Calculated properties

An O atom (bonded to 2 In and 1 Ga; 3.88 Å from the defect) at interstitial H (charge -1; as a hydroxyl; nearest metals Ga at 2.5 Å, In at 2.7 Å, Ga at 3.2 Å, In at 3.2 Å and Ga at 3.5 Å) in amorphous multicomponent oxide with In, Ga and Zn cations in a mole ratio of 2:2:1 was studied in HSE06 on r2SCAN geometries (remark: such values missed their lab check; a learned potential made the glass; it may ionize in a larger cell; metals trap two of the electrons, and in HSE06 such forms are almost never as stable as charge +1; includes a lasting rearrangement of the glass; the sign means little, as η is near 1), where its ¹⁷O quadrupole coupling C_Q (eQV_zz/h) equals -5.54 MHz. the gas-phase ion-pair formation e⁻ + MoF4(NH2) → MoF3(NH2)⁺ + F⁻ + e⁻ was studied in ωB97M-V//ωB97X-D3(BJ) (remark: not checked against measurements), where its thermochemical onset at 0 K equals 9.44 eV. Li and Y co-doped wurtzite ZnO (16.7% and 16.7% of cation sites, respectively) (fully relaxed, single Zn32Li8Y8O48 SQS, single domain) was studied in r2SCAN+rVV10 (remark: this method missed its lab check), where its piezoelectric strain constant d33 equals 22.7 pm/V, its piezoelectric strain constant d31 equals -10.2 pm/V, its piezoelectric strain constant d15 equals -11.7 pm/V and its d33,f piezo coefficient of a clamped thin film (c-axis direction) equals 10.87 pm/V. a Ga dangling bond (two As and one O neighbours) near the interface of Al2O3 on Ga-terminated GaAs(001) (0.5 Å into the GaAs from interface 2, the lower cation-terminated (001) face of GaAs against Al2O3, total charge +1, reaction: Ga-H + H on an anion → bare Ga + H2) was studied in r2SCAN meta-GGA (remark: one path at one site in one model; not checked against measurements), where its activation energy of the forward reaction equals 0.77 eV, its reverse reaction barrier equals 0.28 eV and its reaction energy ΔE_r (E_FS − E_IS) equals 0.50 eV. An O atom (bonded to 2 In and 2 Ga at 1.85 to 2.52 Å) in amorphous InGaZnO4 generated with a cooling rate of 3 K/ps (defect-free, melt-quenched sample 4) was studied in HSE06 on r2SCAN geometries (remark: such values missed their lab check; a learned potential made the glass; the sign means little, as η is near 1), where its ¹⁷O quadrupole coupling C_Q (eQV_zz/h) equals 2.24 MHz. the TS for the homogeneous vapor-phase exchange of ligands that converts TiBr4 and SiH2Cl2 into TiBr3Cl and SiH2BrCl (singlet pathway) was studied in ωB97X-D3(BJ), where its magnitude of ν_imag equals 133 cm^-1 and its Hirshfeld charge of the first reactant fragment equals 0.02 e. Within r2SCAN meta-GGA, a dangling bond on an N atom bonded to two Si and one Ga, near Si3N4/polar-Al0.25Ga0.75N interfaces (1.1 Å into the amorphous Si3N4 from interface 1, the metal face, (0001), of Al0.25Ga0.75N against Si3N4, total charge 0, reaction: N• + H2 → N-H + H) (remark: one path at one site in one model; the released atom ends up bonded, not free; not checked against measurements) is found to have an initial-state energy relative to the isolated neutral dangling bond and gas-phase H2 of 1.83 eV, a final-state energy relative to the isolated neutral dangling bond and gas-phase H2 of 0.13 eV and a reaction energy from isolated reactants to isolated products of 0.64 eV. Within scalar-relativistic r2SCAN, a free pair of neutral sodium and copper atoms (energetically most favorable electronic state identified) is found to have an energy spacing of the two most stable electronic configurations identified at an interatomic distance of 0.6 Å of 0.53 eV, an energy spacing of the two most stable electronic configurations identified at an interatomic distance of 0.7 Å of 0.12 eV, an energy spacing of the two most stable electronic configurations identified at an interatomic distance of 0.8 Å of 0.06 eV, an energy spacing of the two most stable electronic configurations identified at an interatomic distance of 0.9 Å of 0.20 eV, an energy spacing of the two most stable electronic configurations identified at an interatomic distance of 1 Å of 0.58 eV and an energy spacing of the two most stable electronic configurations identified at an interatomic distance of 1.1 Å of 0.95 eV.